Computed values

V4MnRu (space group P4/mmm) by r2SCAN (remark: metallic, and in good metals electrons carry most of the heat) => bulk over shear modulus 1.42, longitudinal sound speed 6.19 km/s, transverse sound speed 3.73 km/s, mean sound speed 4.12 km/s, Debye temperature 521 K, minimum lattice thermal conductivity 1.4 W/(m K)
Sr2ZrGeS5 (space group Cmc21) by HSE06 => calculated least direct gap 1.12 eV, calculated band gap with spin-orbit coupling 0.79 eV
BaGeSe3 (space group P21/c) by r²SCAN+rVV10 => mean electron mass 0.74 electron masses
TlCrP2Se7 (space group C2) by r²SCAN+rVV10 => volume 26.5 Å³ per atom
Ta5Nb2 (space group I4/mmm) by r2SCAN => wavelength (dip in reflectance) 560 nm, reflectance (dip in reflectance) 41 %
Cs3ReCl8 (space group P63mc) by r²SCAN+rVV10 => quadrupole coupling size (Re) 951 MHz, highest NQR line (Re) 285 MHz
NdSmGeBr2 (space group P3m1) by HSE06 (remark: 4f levels left out) => calculated band gap 0.41 eV
FePtAu2 (space group P4mm) by HSE06 => calculated band gap 0.00 eV
Ti6FeSb2 (space group P-62m) by r2SCAN => states at the Fermi level 0.84 per eV per atom
C18H8N4Se2Te2 (space group P-1) by r²SCAN+rVV10 => states at Fermi level with spin-orbit coupling 0.05 per eV per atom
AgMn4Se8 (space group F-43m) by r2SCAN => field gradient Vzz (Ag) 0.00 ×10²¹ V/m², field gradient Vzz (Mn) -0.70 ×10²¹ V/m², field gradient's asymmetry (Mn) 0.00, quadrupole coupling size (Mn) 5.57 MHz, highest NQR line (Mn) 1.67 MHz
Sr2NpHfO6 (space group C2/m) by r²SCAN+U => electrons per atom (filled shells, Np 6d) 1.5, band centre from the valence band top (filled shells, Np 6d) -4.04 eV, electrons per atom (filled shells, Np 5f) 3.8, band centre from the valence band top (filled shells, Np 5f) -0.87 eV, electrons per atom (filled shells, Hf 5d) 1.8, band centre from the valence band top (filled shells, Hf 5d) -4.20 eV
Cs2AgCl2F2 (space group Cmce) by r²SCAN+rVV10 => electron density of states mass 6.9 m_e, effective density of conduction states at 300 K 4.5e+20 per cm³, distance to the next conduction band of its spin 0.00 eV, distance to the conduction bottom of the other spin 3.73 eV, hole mass 5.5 m_e, hole density of states mass 7.9 m_e
C10H14CoN4O8 (space group P-1) by r²SCAN+rVV10 shifted to the HSE06 gap => refractive index at 589 nm (at 36° from b) 1.49, refractive index at 589 nm (at 39° from a) 1.81, refractive index at 589 nm (at 53° from c) 1.92
CeNdGeCl2 (space group P3m1) by r²SCAN+rVV10 => mean Bader charge (Ce) 1.69 e, mean Bader charge (Nd) 1.74 e, mean Bader charge (Ge) -1.86 e, mean Bader charge (Cl) -0.79 e
Zr2NiZn6 (space group P-3m1) by r2SCAN => energy of formation -0.28 eV per atom
Ce2SeS2 (space group Immm) by r²SCAN+rVV10 => electron density of states mass 1.3 m_e, effective density of conduction states at 300 K 3.9e+19 per cm³, distance to the next conduction band of its spin 0.14 eV, hole density of states mass 27 m_e, effective density of valence states at 300 K 3.5e+21 per cm³, distance to the next valence band of its spin 0.00 eV
C2H12Cl2N8O10Sr (space group P-1) by r²SCAN+rVV10 => elastic constant (C24) 3.1 GPa, elastic constant (C25) -0.1 GPa, elastic constant (C26) -2.1 GPa, elastic constant (C34) 0.4 GPa, elastic constant (C35) 0.2 GPa, elastic constant (C36) -3.1 GPa
CoFeBr6 (space group C2/m) by HSE06 => calculated least direct gap 0.38 eV
CeCr(AsO4)2 (space group P-3) by r²SCAN+U => field gradient Vzz (Cr) -1.66 ×10²¹ V/m², field gradient's asymmetry (Cr) 0.00, quadrupole coupling size (Cr) 6.03 MHz, highest NQR line (Cr) 3.02 MHz, field gradient Vzz (As) -2.89 ×10²¹ V/m², field gradient's asymmetry (As) 0.00
Ca2La2Rh (space group P4/mmm) by r2SCAN (remark: metallic, and in good metals electrons carry most of the heat) => electronic thermal conductivity by Wiedemann Franz at 300 K 11 W/(m K), bulk over shear modulus 2.02, longitudinal sound speed 3.73 km/s, transverse sound speed 2.04 km/s, mean sound speed 2.27 km/s, Debye temperature 204 K, minimum lattice thermal conductivity 0.39 W/(m K)
PbHf3O8 (space group P2) by r²SCAN shifted to the HSE06 gap => refractive index at long wavelengths 2.10, electronic permittivity 4.42, refractive index at 589 nm 2.16, birefringence at long wavelengths 0.072, birefringence at 589 nm 0.077, Abbe number 28
V6AuGa (space group C2/m) by r2SCAN => electrons per atom (filled shells, V 3d) 4.0, band centre from the Fermi level (filled shells, V 3d) -1.47 eV, electrons per atom (filled shells, Au 5d) 9.4, band centre from the Fermi level (filled shells, Au 5d) -6.12 eV, electrons per atom (filled shells, Ga 4s) 1.2, band centre from the Fermi level (filled shells, Ga 4s) -7.65 eV
NiGeF6 (space group P-31c) by r²SCAN+U shifted to the HSE06 gap => refractive index at long wavelengths 1.50, electronic permittivity 2.26, refractive index at 589 nm 1.51, birefringence at long wavelengths 0.004, birefringence at 589 nm 0.005, Abbe number 82
TiCu4Sn (space group F-43m) by r2SCAN => nearest neighbours (Cu–Cu) 2.45 Å, nearest neighbours (Cu–Sn) 2.88 Å, nearest neighbours (Ti–Cu) 2.88 Å
La4Mg3Ge (space group P4/mmm) by r2SCAN => bulk modulus 39 GPa
Pu3Au4Zn2 (space group C2/m) by r2SCAN => states at Fermi level with spin-orbit coupling 0.71 per eV per atom
Cu2CdSiTeSe3 (space group Cm) by r²SCAN shifted to the HSE06 gap => refractive index at 589 nm (along b) 3.11, refractive index at 589 nm (at 6° from a) 3.18, refractive index at 589 nm (nearly perpendicular to the ab plane) 3.23
ScNi5Al7 (space group Imm2) by r2SCAN => states at the Fermi level per eV per atom of its element (Sc 3d) 0.64, states at the Fermi level per eV per atom of its element (Ni 3d) 0.40, states at the Fermi level per eV per atom of its element (Al 3p) 0.22
La2NiCuZn4 (space group Amm2) by r2SCAN => width of hyperbolic range 0.00 eV, mean interband ε2 from 800 to 2500 nm 37
La2Pd4Zn3Sn (space group P-4m2) by r2SCAN => width of hyperbolic range 0.00 eV, mean interband ε2 from 800 to 2500 nm 40
CaV2(P2O7)2 (space group P-1) by r²SCAN+U shifted to the HSE06 gap => refractive index at long wavelengths 1.69, electronic permittivity 2.87, refractive index at 589 nm 1.72, birefringence at long wavelengths 0.073, birefringence at 589 nm 0.083, Abbe number 38